DFT results

a-HfO2 (6.7 OH/nm²), reaction O-H* + InCp → O-In* + CpH (InCp = (cyclopentadienyl)indium) at a full inhibitor layer of (dimethylamino)trimethylsilane (bound by SiMe3(NMe2) + H* → SiC3H9* + C2H7N; 2.5 per nm²), less one molecule per cell,, 1.19 nm² cell | optB88-vdW//r2SCAN+rVV10 (remark: not checked against measurements; one patch of a glass that a learned potential made) | ΔETS (vs. separated reactants) -0.12 eV | activation energy Ea referenced to the adsorbed state 0.75 eV | transition-state energy difference between the inhibited and uninhibited surfaces (inhibited − uninhibited, each at its best site) 0.02 eV | reaction energy with the products still adsorbed, referenced to the separated reactants -0.79 eV | reaction energy to the fully separated products, referenced to the separated reactants -0.22 eV
amorphous SiO2 with 4.1 OH per nm², reaction O-H* + Ir(MeCp)(chd) → O-Ir(MeCp)(chd·H)* (Ir(MeCp)(chd) = (1,3-cyclohexadiene)(methylcyclopentadienyl)iridium) at a full inhibitor layer of (dimethylamino)trimethylsilane (bound by SiMe3(NMe2) + H* → SiC3H9* + C2H7N; 2.8 per nm²), less one molecule per cell,, 1.45 nm² cell | optB88-vdW//r2SCAN+rVV10 (remark: not checked against measurements; one patch of a glass that a learned potential made; the slab has a lower form) | ΔETS (vs. separated reactants) 1.30 eV | activation energy Ea referenced to the adsorbed state 2.24 eV | transition-state energy difference between the inhibited and uninhibited surfaces (inhibited − uninhibited, each at its best site) 1.58 eV | reaction energy with the products still adsorbed, referenced to the separated reactants 0.34 eV
bare a-Al2O3, reaction Ru(tmm)(CO)3 → Ru(tmm)(CO)2* + CO (Ru(tmm)(CO)3 = tricarbonyl(trimethylenemethane)ruthenium), 1.11 nm² cell | ωB97M-V//r2SCAN+rVV10 (remark: r2SCAN+rVV10 missed its lab check on barriers; one patch of a glass that a learned potential made) | ΔETS (vs. separated reactants) -0.17 eV
clean Ru(0001), reaction CoCp2 → C10H9Co* + H* (by C-H scission; CoCp2 = bis(cyclopentadienyl)cobalt) at a full inhibitor layer of aniline (bound by aniline → C6H6N* + ½ H2; 1.9 per nm²), less one molecule per cell,, 1.57 nm² cell | r2SCAN+rVV10 (remark: not checked against measurements) | ΔETS (vs. separated reactants) -1.23 eV | activation energy Ea referenced to the adsorbed state 0.34 eV | transition-state energy difference between the inhibited and uninhibited surfaces (inhibited − uninhibited, each at its best site) 0.38 eV | reaction energy with the products still adsorbed, referenced to the separated reactants -2.15 eV
bare (100) face of TiN, reaction Ru(tmm)(CO)3 → Ru(tmm)(CO)2* + CO* (Ru(tmm)(CO)3 = tricarbonyl(trimethylenemethane)ruthenium) at a full inhibitor layer of benzoic acid (bound by PhCOOH → C7H5O2* + ½ H2; 5.6 per nm²), 1.78 nm² cell | rev-vdW-DF2//r2SCAN+rVV10 (remark: not checked against measurements; a surface atom is drawn up, over an unknown barrier; from a constrained structure, not a true saddle) | ΔETS (vs. separated reactants) 6.74 eV | activation energy Ea referenced to the adsorbed state 7.07 eV | transition-state energy difference between the inhibited and uninhibited surfaces (inhibited − uninhibited, each at its best site) 7.04 eV
hydroxylated w-ZnO(0001) with 5.6 bridging OH nm⁻², reaction [C4H9S]* + Ru(EtCp)2 → EtCp* + [C4H9S]Ru(EtCp) (Ru(EtCp)2 = bis(ethylcyclopentadienyl)ruthenium) at a full inhibitor layer of butanethiol (bound by BuSH + OH* → C4H9S* + H2O; 5.5 per nm²), less one molecule per cell,, 1.44 nm² cell | optB88-vdW//r2SCAN+rVV10 (remark: not checked against measurements; from a constrained structure, not a true saddle; the polar slab has an unscreened field) | ΔETS (vs. separated reactants) 4.77 eV | activation energy Ea referenced to the adsorbed state 5.55 eV
clean Cu(111), reaction [C4H7O2]* + HfCl4 → Cl* + [C4H7O2]HfCl3* at a full inhibitor layer of butanoic acid (bound by nPrCOOH → C4H7O2* + ½ H2; 6.1 per nm²), 1.48 nm² cell | rev-vdW-DF2//r2SCAN+rVV10 (remark: not checked against measurements; the top may be a constrained point on the way into the layer) | ΔETS (vs. separated reactants) 1.56 eV
disordered RuO2 layer on Ru(0001), with 3.8 OH per nm² (a model of ruthenium's native oxide), reaction CoCp2 → C10H9Co* + H* (by C-H scission, and then H2O leaves to the gas, taking the surface's OH with it; CoCp2 = bis(cyclopentadienyl)cobalt), 1.57 nm² cell | optB88-vdW//r2SCAN+rVV10 (remark: r2SCAN+rVV10 missed its lab check on barriers; its electronic state is in doubt; one patch of a glass that a learned potential made) | ΔETS (vs. separated reactants) -0.91 eV
hydroxylated hexagonal La2O3(0001), with 10.0 OH per nm², reaction MoCl5 → MoCl4* + Cl* at a full inhibitor layer of butanethiol (bound by BuSH + OH* → C4H9S* + H2O; 5.8 per nm²), 1.20 nm² cell | rev-vdW-DF2//r2SCAN+rVV10 (remark: not checked against measurements; a structure isn't fully relaxed; a surface atom is drawn up, over an unknown barrier; from a constrained structure, not a true saddle; the slab has a lower form; the surface has many forms, and lower ones may exist) | ΔETS (vs. separated reactants) 3.43 eV | activation energy Ea referenced to the adsorbed state 3.90 eV | transition-state energy difference between the inhibited and uninhibited surfaces (inhibited − uninhibited, each at its best site) 7.08 eV
model of the native oxide film on cobalt, wurtzite CoO(0001) with bridging OH at a surface density of 5.7 nm⁻², reaction HfCl4 → HfCl3* + Cl* at a full inhibitor layer of butylphosphonic acid (bound by BuPO3H2 → PC4H10O3* + H*; 2.8 per nm²), 1.40 nm² cell | r2SCAN+rVV10 (remark: not checked against measurements; a higher saddle may lie on the way; from a constrained structure, not a true saddle) | ΔETS (vs. separated reactants) -1.06 eV | activation energy Ea referenced to the adsorbed state 0.42 eV | transition-state energy difference between the inhibited and uninhibited surfaces (inhibited − uninhibited, each at its best site) 1.70 eV
clean W(110), reaction HfCp(NMe2)3 → Hf(C5H5)(NMe2)2* + NMe2* (HfCp(NMe2)3 = (cyclopentadienyl)tris(dimethylamido)hafnium) at a full inhibitor layer of butanethiol (bound by BuSH → C4H9S* + ½ H2; 6.1 per nm²), less one molecule per cell,, 1.48 nm² cell | rev-vdW-DF2//r2SCAN+rVV10 (remark: not checked against measurements; from a constrained structure, not a true saddle; the reference layer relaxed to a lower form) | ΔETS (vs. separated reactants) 5.75 eV | activation energy Ea referenced to the adsorbed state 6.30 eV | transition-state energy difference between the inhibited and uninhibited surfaces (inhibited − uninhibited, each at its best site) 8.13 eV
amorphous MoO3 slab with a surface OH density of 4.1 per nm², modeling the native oxide on molybdenum, reaction Hf(NMe2)4 → Hf(NMe2)3* + NMe2* (Hf(NMe2)4 = tetrakis(dimethylamido)hafnium) at a full inhibitor layer of 3-hexyne (bound by hexyne + H* → C6H11*; 2.7 per nm²), less one molecule per cell,, 1.46 nm² cell | HSE06-D3(BJ)//r2SCAN+rVV10 (remark: not checked against measurements; a surface atom is drawn up, over an unknown barrier; from a constrained structure, not a true saddle; one patch of a glass that a learned potential made) | ΔETS (vs. separated reactants) -0.65 eV | transition-state energy difference between the inhibited and uninhibited surfaces (inhibited − uninhibited, each at its best site) 0.16 eV
hydroxylated monoclinic ZrO2(-111), with 4.5 bridging OH per nm², carrying the product of O-H* + Ru(dmpd)2 → O-Ru(dmpd)* + Hdmpd, reaction Ru(dmpd)* + H2 → RuH(dmpd)* + H* (with that H on an atom that held the fragment), 1.33 nm² cell | optB88-vdW//r2SCAN+rVV10 (remark: not checked against measurements; the precursor's own reaction is doubtful) | ΔETS (vs. separated reactants) 0.49 eV | reaction energy with the products still adsorbed, referenced to the separated reactants -0.19 eV
clean c-TaN(100), distorted, reaction Hf(NMe2)4 → C8H23HfN4* + H* (by C-H scission, on the surface's metal atoms; Hf(NMe2)4 = tetrakis(dimethylamido)hafnium) at a full inhibitor layer of ethanol (bound by EtOH → C2H5O* + ½ H2; 7.8 per nm²), less one molecule per cell,, 1.54 nm² cell | optB88-vdW//r2SCAN+rVV10 (remark: not checked against measurements; its electronic state is in doubt; the ideal slab's distortion is peculiar to this cell) | ΔETS (vs. separated reactants) 1.54 eV | activation energy Ea referenced to the adsorbed state 2.43 eV | transition-state energy difference between the inhibited and uninhibited surfaces (inhibited − uninhibited, each at its best site) 4.49 eV
a-WO3 with 4.1 OH/nm² (W native oxide model), reaction C6H11* + H2 → C6H12 + H* at a full inhibitor layer of 3-hexyne (bound by hexyne + H* → C6H11*; 2.7 per nm²), 1.46 nm² cell | ωB97M-V//r2SCAN+rVV10 (remark: r2SCAN+rVV10 missed its lab check on layers' densities and losses; an approximate top, which may be no true saddle; one patch of a glass that a learned potential made) | ΔETS (vs. separated reactants) 2.58 eV
rutile SnO2(110) bearing 4.7 on-top (terminal) OH and 4.7 bridging OH per square nanometre, reaction O-[C3H9Si]* + MoCl5 → O-MoCl4* + [C3H9Si]Cl at a full inhibitor layer of (dimethylamino)trimethylsilane (bound by SiMe3(NMe2) + H* → SiC3H9* + C2H7N; 2.3 per nm²), less one molecule per cell,, 1.29 nm² cell | optB88-vdW//r2SCAN+rVV10 (remark: not checked against measurements; a higher saddle may lie on the way; an unconfirmed saddle; sensitive to the slab's thickness) | ΔETS (vs. separated reactants) 2.26 eV | activation energy Ea referenced to the adsorbed state 3.71 eV
a-Si3N4 with 4.3 NH2/nm² and 4.3 NH/nm², reaction N-H* + Hf(NMe2)4 → N-Hf(NMe2)3* + HNMe2 (Hf(NMe2)4 = tetrakis(dimethylamido)hafnium) at a full inhibitor layer of pinacolborane (bound by HBpin + H* → BC6H12O2* + H2; 1.7 per nm²), less one molecule per cell,, 1.16 nm² cell | ωB97M-V//r2SCAN+rVV10 (remark: not checked against measurements; its edge-sharing tetrahedra may be unusually reactive; one patch of a glass that a learned potential made; the slab has a lower form) | ΔETS (vs. separated reactants) -1.22 eV | transition-state energy difference between the inhibited and uninhibited surfaces (inhibited − uninhibited, each at its best site) -0.23 eV | reaction energy with the products still adsorbed, referenced to the separated reactants -1.44 eV | reaction energy to the fully separated products, referenced to the separated reactants -0.72 eV
bare (100) face of TiC, reaction Hf(NMe2)4 → C8H23HfN4* + H* (by C-H scission; Hf(NMe2)4 = tetrakis(dimethylamido)hafnium) at a full inhibitor layer of butanethiol (bound by BuSH → C4H9S* + H*; 2.5 per nm²), less one molecule per cell,, 1.21 nm² cell | optB88-vdW//r2SCAN+rVV10 (remark: not checked against measurements) | ΔETS (vs. separated reactants) -0.03 eV | transition-state energy difference between the inhibited and uninhibited surfaces (inhibited − uninhibited, each at its best site) 1.33 eV | reaction energy with the products still adsorbed, referenced to the separated reactants -0.15 eV
clean Co(0001), reaction CoCp(CO)2 → Co(C5H5)(CO)* + CO* (CoCp(CO)2 = dicarbonyl(cyclopentadienyl)cobalt) at a full inhibitor layer of aniline (bound by aniline → C6H6N* + ½ H2; 2.0 per nm²), less one molecule per cell,, 1.47 nm² cell | rev-vdW-DF2//r2SCAN+rVV10 (remark: not checked against measurements; from a constrained structure, not a true saddle) | ΔETS (vs. separated reactants) -2.65 eV | activation energy Ea referenced to the adsorbed state 0.07 eV | transition-state energy difference between the inhibited and uninhibited surfaces (inhibited − uninhibited, each at its best site) -0.26 eV
Si(100)(2×1) saturated with one NH2/H pair per dimer (all NH2 on one side of the row), reaction Si-H* + Ru(tmm)(CO)3 → Si-Ru(CO)3(tmm·H)* (Ru(tmm)(CO)3 = tricarbonyl(trimethylenemethane)ruthenium) at a full inhibitor layer of butanethiol (bound by BuSH + NH2* → C4H9S* + NH3; 3.4 per nm²), less one molecule per cell,, 1.18 nm² cell | r2SCAN+rVV10 (remark: not checked against measurements; its electronic state is in doubt) | ΔETS (vs. separated reactants) 1.17 eV | activation energy Ea referenced to the adsorbed state 1.78 eV | transition-state energy difference between the inhibited and uninhibited surfaces (inhibited − uninhibited, each at its best site) -0.09 eV